Computed values

[r²SCAN on HSE06 geometries] diamond cubic Si (Fd-3m), Ag on Si's site next to interstitial H, charge 0, spin 1, about C3v symmetry, nucleus: Si with 1 H at 1.49 Å and 3 Si at 2.33 Å, 4.29 Å from the atom with the most spin (remark: not fully relaxed; the isotropic part lacks core polarization): ²⁹Si a_iso = 2.59 MHz, axial component b of the ²⁹Si hyperfine tensor (A∥ = a + 2b) = 0.27 MHz
[DD-PBE0 on HSE06 geometries] 4H-SiC (P63mc), Be on Si's site, 4H polytype, charge 0, spin 1, on the hexagonal site of Si, about Cs symmetry, nucleus: Si with 4 C at 1.87 to 1.90 Å, 1.87 Å from the atom with the most spin, mean of 2 alike, the higher in isotropic coupling's size of 2 such (remark: the isotropic part lacks core polarization): ²⁹Si a_iso = 11.2 MHz, axial component b of the ²⁹Si hyperfine tensor (A∥ = a + 2b) = -0.95 MHz